crystal	space group	method	real part of the dielectric function at 633 nm	absorptive part ε_2 of the complex permittivity for 633 nm light
CrFeCo2	P4/mmm	DFT (r2SCAN)	3.8	40